DFT results

## ilmenite-type magnesium metastannate
PBEsol results
remark: doubtful: it includes the strain energy of another functional's geometry
formation energy: -2.23 eV/atom

## Ca2F6Sr in P-3m1, (0001) plane strained biaxially by -1.2%
PBEsol results
lowest optical phonon at the zone centre (negative if imaginary): 96.69 cm⁻¹
mean electronic relative permittivity: 2.323

## yttrium hexaboride in Pm-3m, (111) plane strained biaxially by +1.5%
r2SCAN results
density of states within about 0.2 eV of the Fermi level: 0.118 states/eV per atom
energy relative to the unstrained cell: 2.540 meV/atom
mean in-plane stress, positive in tension: 3.046 GPa

## Ni3Cu3Sn2 in Pm
PBEsol results
volume: 13.0 Å³/atom